Simulation summary

| Formula | Symmetry | System | Method | Remark | Result |
|---|---|---|---|---|---|
| YSc₂In₃N₆ | Cm | +2.4% biaxial strain in the (001) plane, other dimensions held | MACE-MPA-0 (machine-learned potential) | - | ΔE vs. the undeformed cell 15.88 meV atom⁻¹; mean in-plane stress σ∥ (positive = tensile) 7.738 GPa |
| VO₂(B) | C2/m | -1% biaxial strain in the (100) plane | HSE06 | - | maximum local spin moment 0.813 μ_B |
| SnZnO₂ | P3m1 | at 10 GPa | PET-OMat-S (machine-learned potential) | - | cell volume per atom 13.9 Å³ per atom |
| MgNb₂O₆ | Cmmm | - | PBEsol | doubtful | reciprocal of the direction-averaged inverse hole effective mass 1.279 m_e |
| Y₂CoNi₂P₅ | Ibam | - | PBE | - | a-axis length 9.097 Å; unit-cell edge length b 10.76 Å; c lattice constant 6.065 Å |
| PdFeTe2Se2 | P2/m | - | PBEsol | - | D(E) averaged from about 0.2 eV below to about 0.2 eV above EF 0.698 states/eV per atom; spin polarisation in the vicinity of the Fermi level -47.15 %; maximum local spin moment 0.912 μ_B |
| Hf₃TiO₈ | P2/m | -0.5% biaxial strain in the (100) plane | SCAN | - | cell volume per atom 11.7 Å³ per atom |
| Sn₂SeO₃ | R3̄m | - | SevenNet-l3i5 (machine-learned potential) | - | G_Hill 34.14 GPa; modulus of elasticity (Hill average) 87.54 GPa; elastic tensor component C11 103.9 GPa; elastic tensor component C12 35.24 GPa; elastic tensor component C13 48.10 GPa; elastic tensor component C33 143.5 GPa |
| Ba2ZrPbO6 | P4/mmm | - | HSEsol | - | computed smallest direct gap 2.115 eV |
| Pt₆CoNiSi₈ | Cm | +3% biaxial strain in the (001) plane, other dimensions held | PBEsol | - | D(E) averaged from about 0.4 eV below to about 0.4 eV above EF 0.294 states/eV per atom; mean in-plane stress σ∥ (positive = tensile) 11.20 GPa |
| Hf₂Cr₃N₅ | I4/mmm | - | PBE | not the ground state | magnetic moment per atom 0.77 μB/atom |
| fluorite-type Al₂Cu | - | - | r²SCAN | - | D(E) averaged from about 0.2 eV below to about 0.2 eV above EF 0.270 states/eV per atom; ⟨vF⟩ 11.88 10⁵ m/s |